Simulation summary

crystal; symmetry; system; functional; result
GaSnO₃ (gallium tin oxide); P3̄1m, no. 162; in the AlSnO₃ lattice; r2SCAN+D3(BJ); directional harmonic mean hole mass ⟨1/m_h*⟩⁻¹ 0.818 m0
LaO₃ (lanthanum oxide); Cmcm, no. 63; -; MACE-MPA-0 (machine-learned potential); cell volume per atom 13.7 Å³/atom